* CuNi2Si (space group I4/mcm), on the lattice of PtNi2Si: r²SCAN calculated E_gap 0.00 eV
* chalcopyrite CuBSe2 (space group I-42d): r²SCAN+D3(BJ) atomic volume 16.6 Å³/atom
* Cu3S2 (space group R32, #155): r²SCAN-L ΔEf -0.21 eV atom⁻¹
* KNa2Au3SbP (space group R3m), +1.6% biaxial strain in the (0001) plane: r²SCAN strain perpendicular to the (0001) plane -1.256 %
* AsCuSiTe (space group R3m, #160): GGA-PBEsol (remark: without LO-TO splitting) highest Γ-point phonon frequency 355 cm⁻¹
* Nb2Pd (space group P4/nmm, #129): rev-vdW-DF2 ΔEf -0.22 eV atom⁻¹
* AsS2 (space group P21): rVV10 atomic volume 23.1 Å³/atom
* Ge2PtYZn (space group F222, #22): BEEF-vdW atomic volume 18.6 Å³/atom
* AgAlHg2S4 (space group I-42m, #121): GGA-PBEsol C33 76.84 GPa, C44 24.35 GPa, ν_VRH 0.376, longitudinal wave velocity of the polycrystalline aggregate 3.876 km/s, aggregate shear-wave velocity VS 1.728 km/s, elastic Debye temperature θD 204.4 K
* InGa3AlN5 (space group R3m): GGA-PBEsol (remark: without LO-TO splitting) highest Γ-point phonon frequency 763 cm⁻¹
* Cu7Ti (space group Fm-3m, #225), in the unit cell of TiIr7: PBEsol+SOC (remark: doubtful) magnetic moment 0.10 μ_B/atom
* titanium orthosilicate (space group P2/c, #13), in the unit cell of SnSiO4: r²SCAN mean distance to the closest neighbouring atom 1.834 Å, mean distance d_avg of the 6 nearest atoms from the Ti site 2.019 Å
* C3Ge4Si3Sn2 (space group Cm, #8): optPBE-vdW ΔEf 0.59 eV atom⁻¹
* IrPtTi (space group P6_3/mmc, #194): GGA-PBEsol atomic volume 14.7 Å³/atom
* AlB4P4Sb (space group Imm2, #44): r²SCAN aggregate shear-wave velocity VS 5.468 km/s, elastic Debye temperature θD 735.7 K
* AuPS2 (space group Cm, #8): HSE06+D3 (remark: without LO-TO splitting) highest Γ-point phonon frequency 694 cm⁻¹
* COTa2 (space group P4/mmm, #123): r²SCAN (remark: doubtful; without LO-TO splitting) highest Γ-point phonon frequency 519 cm⁻¹
* VAl5 (space group P6322): PET-OMAD-S (machine-learned potential) VRH shear modulus G 79.24 GPa, isotropic Young's modulus in the Voigt–Reuss–Hill (VRH) scheme 194.7 GPa, C11 208.7 GPa, C12 65.23 GPa, C13 75.00 GPa, C33 228.9 GPa
* AlGaSSe2 (space group Cc, #9), -1.5% equibiaxial strain in (001): HSE (remark: without LO-TO splitting) highest Γ-point phonon frequency 488 cm⁻¹
* As3BiSiSnZn2 (space group P1, #1): r²SCAN me* 0.04 m0
* 1T-vanadium(IV) selenide (space group P-3m1, #164), uniaxially strained by +2% along [0001], zero transverse strain: r²SCAN+rVV10 electronic density of states near the Fermi level (within about 0.2 eV) 0.518 states/eV per atom, average band velocity magnitude at EF 1.779 10⁵ m/s, spin polarization around the Fermi energy 84.28 %, maximum spin magnetic moment on a single atom 1.323 Bohr magnetons
* SrCa5O6 (space group C2/m): r²SCAN static dielectric constant 15.4
* AlSc2Ga2N5 (space group R-3m): DFT-LDA calculated direct band gap 1.457 eV
* AgSbSn (space group Amm2, #38): GGA-PBEsol electronic density of states near the Fermi level (within about 0.2 eV) 0.376 states/eV per atom, average band velocity magnitude at EF 9.483 10⁵ m/s, isotropically averaged Drude plasma energy 7.153 eV, ρ × λ (directional average) 11.15 10⁻¹⁶ Ω m²